We ran DFT (LDA) on Ca- and Ta-codoped o-ZrO2 (Pca2₁), Ca at 3.12% and Ta at 6.25% of the cation sublattice (at zero stress, single quasirandom Zr29Ta2CaO64 supercell without domain walls, tensor axes: 1 long axis, 3 along P (P = 0 in fluorite)) (remark: not checked against measurements) and found that its 33 component of the piezoelectric stress tensor e is -1.72 C/m², its 31 component of the piezoelectric stress tensor e is -1.26 C/m², its 32 component of the piezoelectric stress tensor e is -1.66 C/m², its 15 component of the piezoelectric stress tensor e is -0.17 C/m² and its 24 component of the piezoelectric stress tensor e is 0.79 C/m².
When an O atom (bonded to 2 Hf at 2.09 to 2.72 Å and 3 Mo at 2.12 to 2.16 Å; 1.4 Å outside the electrode's outer plane) in a stack of monoclinic HfO2(010) between Mo(110) electrodes is calculated with LAK ΔSCF on r2SCAN geometries (remark: atoms' shifts narrowly missed their lab check; one small model of the interface; the oxide's binding energies are probably too high), the oxygen 1s photoelectron binding energy E_b below the Fermi level, calibrated to one experimental reference line is 530.95 eV.
We ran r2SCAN on r2SCAN+rVV10 geometries on one NO molecule in carbon-doped oxide (SiCOH) with two CH3 for every three Si (amorphous Si27C18O45H54 model) (at one supercell's bottleneck, with a closest N–H contact of 2.51 Å and its centre 1.68 Å from the nearest atom of the empty host) (remark: not checked against measurements; the glass is a bond-switching model; the search can miss sites where the gas takes an electron or reacts; one of the path's saddles is unconfirmed, so the barrier may be too low; the top is approximate, as no saddle converged) and found that its E_a for permeation (highest transition state on the easiest route through the glass vs. the free gas) is 0.13 eV and its energy barrier for diffusion along the easiest path through the glass (highest point minus lowest-energy site) is 0.26 eV.
We ran r2SCAN+rVV10//rev-vdW-DF2 on the reaction Ru(PF2)2(PF3)* → Ru(PF2)(PF3)* + PF2* on Ru(0001) (remark: this method puts whole depositions too far uphill; a ligand is bound by another atom than usual) and found that its ΔE_rxn (species adsorbed separately) is 0.19 eV.
When SiC (space group No. 186) (4H, uniaxial tensile stress along [2-1-10]) is calculated with DFT (r2SCAN), the lateral strain in the [0001] direction at 1% elongation is -0.1 %, the lateral strain in the [0001] direction at 2.5% elongation is -0.2 %, the lateral strain in the [0001] direction at 5% elongation is -0.4 %, the lateral strain in the [0001] direction at 7.5% elongation is -0.6 %, the lateral strain in the [0001] direction at 10% elongation is -0.8 % and the lateral strain in the [0001] direction at 12.5% elongation is -1.0 %.
When Sn-alloyed RP Sr4Ti3O10 (1 Ti → Sn per 2 f.u.) (C2/m symmetry, relaxed to zero stress, a ≤ b along the ideal RP parent axes) is calculated with DFT (PBEsol) (remark: not checked against measurements), the lattice parameter a is 3.901 angstrom, the lattice constant b is 3.901 angstrom, the length of lattice vector c is 28.268 angstrom, the volume per formula unit is 215.13 Å³ and the mean octahedron–anion–octahedron bond angle is 173.2 deg.
We ran hybrid DFT (HSE06) on a Si dangling bond (backed by two O and one Si) with added H near the interface of SiO2 on Si(001) (model 2) (0.9 Å into the amorphous SiO2 from interface 1) (remark: one site in one model) and found that its net spin moment of the cell at charge 0 is 0.00 Bohr magnetons.
We ran ωB97M-V//ωB97X-D3(BJ) on the gas-phase dissociative electron attachment e⁻ + GaH2Et → GaH2⁻ + C2H5 (remark: not checked against measurements) and found that its thermochemical reaction threshold ΔE(0 K) is 1.81 eV.